Computed values

Ti5HfC3 (C2/m, monoclinic) was studied in DFT-r2SCAN, where its lattice parameter a equals 9.698 Å, its b lattice parameter equals 7.074 Å and its lattice parameter c equals 7.972 Å. Within DFT-r2SCAN, Sb at the Se position (3-fold site) in gallium(III) selenide (I41md, tetragonal) (1 in 24) is found to have a lattice parameter a of 7.123 Å, a lattice parameter c of 11.26 Å, a doped-site bond distance d_avg, averaged over the 3 nearest neighbours of 2.627 Å and a change in average atomic volume of 1.372 %. Within DFT-r2SCAN, As at the Se position (site 3 of 3) in ordered CdSe0.75Te0.25 (Pm, monoclinic) (1 in 12) is found to have a lattice parameter a of 7.243 Å, a b lattice parameter of 4.359 Å, a lattice parameter c of 7.677 Å, a doped-site bond distance d_avg, averaged over the 4 nearest neighbours of 2.586 Å and a change in average atomic volume of -0.263 %. Within DFT-r2SCAN, In3N2As (P3m1, trigonal) is found to have a lattice parameter a of 3.756 Å and a lattice parameter c of 18.92 Å. Y3Ir2AgIn3 (P-62m) was studied in DFT-r2SCAN, where its lattice parameter a equals 7.659 Å, its lattice parameter c equals 3.854 Å, its crystallographic density Dx equals 9.359 g/cc, its average distance from each atom to its closest neighbor equals 2.883 Å and its shortest nearest-neighbor distance equals 2.809 Å. AlNdSi2 (P-3m1, trigonal) was studied in DFT-PBEsol, where its lattice parameter a equals 4.094 Å, its lattice parameter c equals 11.00 Å, its crystallographic density Dx equals 4.728 g/cc, its average distance from each atom to its closest neighbor equals 2.577 Å and its average bond length from Si to its 3 closest atoms equals 2.424 Å. Within r²SCAN+D3(BJ), As at the S position in Zr3SSe4Te (P3m1, trigonal) (1 in 4) is found to have a lattice parameter a of 3.790 Å, a lattice parameter c of 18.80 Å, a doped-site bond distance d_avg, averaged over the 3 nearest neighbours of 2.616 Å and a change in average atomic volume of 0.184 %. GaNiV4C2 (P-6m2, hexagonal) was studied in DFT-r2SCAN, where its lattice parameter a equals 2.882 Å and its lattice parameter c equals 12.55 Å. As measured, NbC (Fm-3m) has a = 4.47 Å (face centered cubic) and a density of 7.79 g/cm³ (B1 (NaCl)). Within DFT-PBEsol, cubic niobium carbide is found to have a lattice parameter a of 4.443 Å, a crystallographic density Dx of 7.944 g/cc, an average distance from each atom to its closest neighbor of 2.222 Å and an average bond length from Nb to its 6 closest atoms of 2.222 Å. Rb at the Ba position in HfTi2BaO6 (Pmn21, orthorhombic) (1 in 4) was studied in DFT-r2SCAN, where its lattice parameter a equals 7.884 Å, its b lattice parameter equals 5.643 Å, its lattice parameter c equals 5.466 Å, its doped-site bond distance d_avg, averaged over the 8 nearest neighbours equals 2.768 Å and its change in average atomic volume equals -0.984 %. Within DFT-r2SCAN, ordered SnS0.2Se0.8 (I4/mmm, tetragonal) is found to have a lattice parameter a of 4.225 Å, a lattice parameter c of 29.87 Å, a crystallographic density Dx of 5.863 g/cc, an average distance from each atom to its closest neighbor of 2.955 Å and a shortest nearest-neighbor distance of 2.900 Å. Within r²SCAN+D3(BJ), TaHfTe2Se2 (P2/m, monoclinic) is found to have a lattice parameter a of 6.605 Å, a b lattice parameter of 3.696 Å, a lattice parameter c of 6.426 Å, a crystallographic density Dx of 8.188 g/cc, an average distance from each atom to its closest neighbor of 2.683 Å and an average bond length from Te to its 3 closest atoms of 2.819 Å. Within DFT-r2SCAN, ordered K0.5Na0.5TaO3 (Fm-3m, cubic) is found to have a lattice parameter a of 7.936 Å. Cd3Pb4S5Te2 (P1, triclinic) was studied in DFT-PBEsol, where its lattice parameter a equals 4.149 Å, its b lattice parameter equals 9.275 Å and its lattice parameter c equals 10.10 Å. Zr4P3S (R-3m) was studied in DFT-r2SCAN, where its lattice parameter a equals 3.732 Å and its lattice parameter c equals 36.89 Å. Within DFT-PBEsol, BaH2At (Cm) is found to have a lattice parameter a of 6.537 Å, a b lattice parameter of 6.569 Å and a lattice parameter c of 10.35 Å.